Simulation summary

We ran r2SCAN on LaYRu4P4 (P4/mmm) and found that its ρλ product along the least favorable axis is 19.5 ×10⁻¹⁶ Ω m².

We ran r2SCAN on Ca3PtZn (P21/c) and found that its ρλ product along the least favorable axis is 30.9 ×10⁻¹⁶ Ω m².

When MgPd2In6 (C2/m) is calculated with r2SCAN, the ρλ product along the least favorable axis is 18.5 ×10⁻¹⁶ Ω m².

We ran r2SCAN on ZrSnSb (Fddd) and found that its ρλ product along the least favorable axis is 36.6 ×10⁻¹⁶ Ω m².

We ran r2SCAN on Sc3Ir7B2 (Cmmm) and found that its ρλ product along the least favorable axis is 33.2 ×10⁻¹⁶ Ω m².

We ran r2SCAN on GdYPt4Sn2 (P-6m2) and found that its ρλ product along the least favorable axis is 29.2 ×10⁻¹⁶ Ω m².

When Y5GaSe5 (C2/m) is calculated with r²SCAN+rVV10, the ρλ product along the least favorable axis is 151 ×10⁻¹⁶ Ω m².

When Ag2CuAlTe4 (I-4) is calculated with r²SCAN+rVV10, the ρλ product along the least favorable axis is 23.2 ×10⁻¹⁶ Ω m².

When WRu3 (Pmm2) is calculated with r2SCAN, the ρλ product along the least favorable axis is 8.43 ×10⁻¹⁶ Ω m².

When Ca2Ni4IrSb3 (P-4m2) is calculated with r2SCAN, the ρλ product along the least favorable axis is 43.9 ×10⁻¹⁶ Ω m² and the transport spin polarization Pt is 27 %.

When Ba3O2F (Immm) is calculated with r2SCAN, the ρλ product along the least favorable axis is 26.7 ×10⁻¹⁶ Ω m².

When Sm3Ru2Ge4 (C2/m) is calculated with r2SCAN, the ρλ product along the least favorable axis is 49.9 ×10⁻¹⁶ Ω m².

When Sc3Ni2Al7 (R-3m) is calculated with r2SCAN, the ρλ product along the least favorable axis is 27.3 ×10⁻¹⁶ Ω m².

We ran r2SCAN on LaPt2Zn3 (P6/mmm) and found that its ρλ product along the least favorable axis is 19.8 ×10⁻¹⁶ Ω m².

We ran r2SCAN on Rb2Al(IO3)6 (R-3) and found that its ρλ product along the least favorable axis is 218 ×10⁻¹⁶ Ω m² and its transport spin polarization Pt is -56 %.

When La2Al3Ge4 (Cmce) is calculated with r2SCAN, the ρλ product along the least favorable axis is 53.0 ×10⁻¹⁶ Ω m².